First-principles data

Within r2SCAN meta-GGA, TiPdAu2 in Pmmn is found to have a distance between nearest gold atoms of 2.73 Å and a nearest-neighbour Ti–Pd distance of 2.74 Å.

Zr3Ni6Si5 in Pmmn was studied in r2SCAN meta-GGA, where its nearest-neighbour Ni–Si distance equals 2.29 Å and its nearest-neighbour Zr–Si distance equals 2.76 Å.

RbPaOCl4 in C2/m was studied in r²SCAN+rVV10, where its nearest-neighbour Pa–O distance equals 2.08 Å, its nearest-neighbour Pa–Cl distance equals 2.60 Å and its nearest-neighbour Rb–Cl distance equals 3.35 Å.

Within r2SCAN meta-GGA, Ac₃Ru₂O₁₀ in C2/m is found to have a nearest-neighbour Ru–O distance of 1.90 Å and a nearest-neighbour Ac–O distance of 2.46 Å.

Within r2SCAN meta-GGA, Mg5NiAu6 in Immm is found to have a nearest-neighbour Ni–Au distance of 2.69 Å and a nearest-neighbour Mg–Au distance of 2.76 Å.

BaAgCrSe₃ in P2₁/m was studied in r2SCAN meta-GGA, where its nearest-neighbour Cr–Se distance equals 2.50 Å, its nearest-neighbour Ag–Se distance equals 2.60 Å and its nearest-neighbour Ba–Se distance equals 3.27 Å.

ZrAg₉ in C2/m was studied in r2SCAN meta-GGA, where its distance between nearest silver atoms equals 2.88 Å and its nearest-neighbour Zr–Ag distance equals 2.91 Å.

Within r²SCAN+rVV10, Rb₆HgSe₄ in P6₃mc is found to have a nearest-neighbour Hg–Se distance of 2.73 Å and a nearest-neighbour Rb–Se distance of 3.35 Å.